Computed values

When an O atom (bonded to 3 In and 1 Zn; 2.69 Å from the defect) at an O vacancy (charge 0; the missing O was bonded to 2 In and 2 Zn; nearest metals In at 1.7 Å, In at 2.0 Å, Zn at 2.1 Å, Zn at 2.5 Å and In at 3.6 Å) in amorphous In-Zn oxide (In:Zn = 1:1) is calculated with r²SCAN (remark: such values missed their lab check; a learned potential made the glass), the quadrupole coupling C_Q of ¹⁷O is -1.69 MHz and the field-gradient asymmetry η is 0.84. When an O atom (bonded to 2 Ga and 1 Zn; 2.79 Å from the defect) at an O vacancy with one H 2.2 Å away (charge -1; as H on metal; the missing O was bonded to 2 Ga and 1 Zn; the metals nearest to the vacant site are Ga at 1.2 Å, Zn at 1.9 Å, Ga at 2.4 Å, Ga at 2.7 Å and Zn at 3.1 Å) in gallium zinc oxide (amorphous, 2 Ga per 1 Zn) is calculated with LAK on r2SCAN geometries (remark: such values missed their lab check; a learned potential made the glass; metals trap two of the electrons), the quadrupole coupling C_Q of ¹⁷O is 5.61 MHz. When an O atom (bonded to 2 Ga and 1 Zn; 2.93 Å from the defect) (the lower in coupling of 2 such) at an O vacancy with one H 2.4 Å away (charge -1; as H on metal; the missing O was bonded to 3 Ga; the metals nearest to the vacant site are Ga at 1.5 Å, Ga at 1.7 Å, Ga at 2.1 Å, Ga at 3.1 Å and Zn at 3.4 Å) in amorphous Ga-Zn oxide (Ga:Zn = 5:1) is calculated with HSE06 on r2SCAN geometries (remark: such values missed their lab check; a learned potential made the glass; metals trap two of the electrons), the quadrupole coupling C_Q of ¹⁷O is 4.68 MHz. When an O atom (bonded to 4 In; to 3 In without the defect; 2.65 Å from the defect) at interstitial H (charge -1; as a hydroxyl; nearest metals In at 2.6 Å, In at 2.7 Å, In at 2.7 Å, In at 2.9 Å and In at 3.5 Å) in non-crystalline In2O3 is calculated with r²SCAN (remark: such values missed their lab check; a learned potential made the glass; it may ionize in a larger cell; metals trap two of the electrons, and in HSE06 such forms are almost never as stable as charge +1; includes a lasting rearrangement of the glass), the quadrupole coupling C_Q of ¹⁷O is -2.17 MHz and the field-gradient asymmetry η is 0.42. When an O atom (bonded to 3 In and 1 Zn; 3.08 Å from the defect) at interstitial H (charge -1; as a hydroxyl; nearest metals Zn at 2.4 Å, Zn at 2.5 Å, Zn at 2.7 Å, Zn at 2.8 Å and In at 2.8 Å) in indium zinc oxide (amorphous, 1 In per 5 Zn) is calculated with LAK on r2SCAN geometries (remark: such values missed their lab check; a learned potential made the glass; it may ionize in a larger cell; metals trap two of the electrons, and in HSE06 such forms are almost never as stable as charge +1; includes a lasting rearrangement of the glass), the quadrupole coupling C_Q of ¹⁷O is -2.13 MHz. We ran LAK on r2SCAN geometries on an O atom (bonded to 1 In and 2 Ga; 3.42 Å from the defect) at an O vacancy (charge +2; the missing O was bonded to 1 In, 1 Ga and 2 Zn; nearest metals Zn at 1.9 Å, Ga at 2.2 Å, In at 2.6 Å, Zn at 2.7 Å and Zn at 3.0 Å) in underdense amorphous InGaZnO4 of density 4.75 g/cm³ (remark: such values missed their lab check; a learned potential made the glass; includes a lasting rearrangement of the glass) and found that its quadrupole coupling C_Q of ¹⁷O is 5.58 MHz. We ran HSE06 on r2SCAN geometries on an O atom (bonded to 2 Ga and 1 Zn; 3.19 Å from the defect) at an O vacancy (charge +2; the missing O was bonded to 1 In and 2 Ga; nearest metals Ga at 2.1 Å, Ga at 2.3 Å, In at 3.2 Å, In at 3.4 Å and Ga at 3.5 Å) in a-InGaZnO (In:Ga:Zn = 1:2:1) (remark: such values missed their lab check; a learned potential made the glass; the structure isn't a minimum in HSE06; includes a lasting rearrangement of the glass) and found that its quadrupole coupling C_Q of ¹⁷O is 6.22 MHz. We ran r²SCAN on an O atom (bonded to 1 In and 3 Zn; 3.56 Å from the defect) at interstitial H (charge -1; as a hydroxyl; nearest metals Zn at 2.5 Å, Zn at 2.7 Å, In at 2.8 Å, Zn at 2.8 Å and In at 3.1 Å) in indium zinc oxide (amorphous, 1 In per 2 Zn) (remark: such values missed their lab check; a learned potential made the glass; it may ionize in a larger cell; metals trap two of the electrons, and in HSE06 such forms are almost never as stable as charge +1; includes a lasting rearrangement of the glass; the sign means little, as η is near 1) and found that its quadrupole coupling C_Q of ¹⁷O is -2.88 MHz and its field-gradient asymmetry η is 0.92. When an O atom (bonded to 2 Ga and 1 Zn; 3.81 Å from the defect) at an O vacancy (charge +2; the missing O was bonded to 1 Ga and 2 Zn; nearest metals Zn at 2.1 Å, Zn at 2.1 Å, Ga at 2.5 Å, Zn at 2.9 Å and Zn at 3.3 Å) in amorphous Ga-Zn oxide (Ga:Zn = 1:2) is calculated with r²SCAN (remark: such values missed their lab check; a learned potential made the glass; includes a lasting rearrangement of the glass), the quadrupole coupling C_Q of ¹⁷O is 5.56 MHz and the field-gradient asymmetry η is 0.22. We ran LAK on r2SCAN geometries on an O atom (bonded to 5 Zn at 1.96 to 2.37 Å) in gallium zinc oxide (amorphous, 1 Ga per 5 Zn) (defect-free, quenched sample 6) (remark: such values missed their lab check; a learned potential made the glass) and found that its quadrupole coupling C_Q of ¹⁷O is -2.55 MHz. We ran HSE06 on r2SCAN geometries on an O atom (bonded to 2 In and 2 Zn; to 3 In and 1 Zn without the defect; 2.73 Å from the defect) at interstitial H (charge -1; as H on metal; nearest metals In at 1.9 Å, In at 1.9 Å, In at 2.3 Å, In at 3.0 Å and Zn at 3.6 Å) in amorphous In-Zn oxide (In:Zn = 5:1) (remark: such values missed their lab check; a learned potential made the glass; usually not the lowest form at this charge) and found that its quadrupole coupling C_Q of ¹⁷O is -3.02 MHz. We ran r2SCAN with semicore states on an O atom (bonded to 1 In and 2 Ga at 1.84 to 2.19 Å) in amorphous In-Ga-Zn oxide (In:Ga:Zn = 3:2:1) (defect-free, quenched sample 6) (remark: such values missed their lab check; a learned potential made the glass) and found that its quadrupole coupling C_Q of ¹⁷O is 5.22 MHz. When an O atom (bonded to 2 In and 2 Zn; 2.58 Å from the defect) at an O vacancy with one H 3.3 Å away (charge -1; as H on metal; the missing O was bonded to 3 In and 1 Zn; the metals nearest to the vacant site are In at 1.7 Å, In at 2.1 Å, In at 2.5 Å, In at 2.7 Å and Zn at 3.7 Å) in a-InGaZnO (In:Ga:Zn = 3:1:2) is calculated with LAK on r2SCAN geometries (remark: such values missed their lab check; a learned potential made the glass; it may ionize in a larger cell; metals trap two of the electrons, and in HSE06 such forms are almost never as stable as charge +1), the quadrupole coupling C_Q of ¹⁷O is -0.87 MHz. When an O atom (bonded to 1 Ga and 2 Zn; to 2 Ga and 1 Zn without the defect; 3.28 Å from the defect) at an O vacancy holding two H (charge 0; as two H on metals; the missing O was bonded to 2 Ga and 1 Zn; nearest metals Ga at 1.8 Å, Zn at 2.0 Å, Zn at 3.0 Å, Zn at 3.1 Å and Ga at 3.2 Å) in amorphous Ga-Zn oxide (Ga:Zn = 1:1) is calculated with HSE06 on r2SCAN geometries (remark: such values missed their lab check; a learned potential made the glass; includes a lasting rearrangement of the glass), the quadrupole coupling C_Q of ¹⁷O is -5.15 MHz. When an O atom (bonded to 1 In and 4 Zn; to 1 In and 3 Zn without the defect; 3.74 Å from the defect) at an O vacancy holding one H (charge -1; as H on metal; the missing O was bonded to 1 In and 3 Zn; nearest metals Zn at 1.9 Å, Zn at 2.1 Å, Zn at 2.1 Å, In at 2.2 Å and Zn at 3.1 Å) in indium zinc oxide (amorphous, 1 In per 3 Zn) is calculated with r²SCAN (remark: such values missed their lab check; a learned potential made the glass; it may ionize in a larger cell; metals trap two of the electrons, and in HSE06 such forms are almost never as stable as charge +1; the sign means little, as η is near 1), the quadrupole coupling C_Q of ¹⁷O is -1.44 MHz and the field-gradient asymmetry η is 0.94. When an O atom (neighbours Zn at 1.94 Å (which has 4 O), Zn at 2.02 Å (4 O), Zn at 2.13 Å (3 O), In at 2.15 Å (5 O); 2.59 Å from the defect) at an O vacancy (charge 0; the missing O was bonded to 1 In and 3 Zn; nearest metals Zn at 1.5 Å, Zn at 1.6 Å, Zn at 1.6 Å, In at 2.4 Å and Zn at 3.6 Å) in a-InGaZnO (In:Ga:Zn = 1:1:4) is calculated with HSE06 on r2SCAN geometries (remark: such values missed their lab check; a learned potential made the glass; the sign means little, as η is near 1), the quadrupole coupling C_Q of ¹⁷O is -2.35 MHz and the field-gradient asymmetry η is 0.90.